TASK gives ordered Mg0.5Cd0.5As2 [F222] (periodic 1/1 multilayer) a hole effective mass mh* harmonically averaged over directions of 0.315 mₑ.
r2SCAN predicts that Al6WO12 [R-3] has a hole effective mass mh* harmonically averaged over directions of 1.017 mₑ.